## La2NiSnO6 in P21/c
HSE06 results
ion-clamped dielectric constant: 4.33
index of refraction (n): 2.08
birefringence magnitude: 0.028
reflectance in the transparent region below the gap: 0.123
optical polarizability: 16.3 Å³ per formula unit

## CuHg₂AlTe₄ in Pmn2₁, #31
r²SCAN+rVV10 results
per-axis rms displacement of Cu atoms from equilibrium at 0 K: 0.054 Å
per-axis rms displacement of Hg atoms from equilibrium at 0 K: 0.046 Å
per-axis rms displacement of Al atoms from equilibrium at 0 K: 0.055 Å
per-axis rms displacement of Te atoms from equilibrium at 0 K: 0.041 Å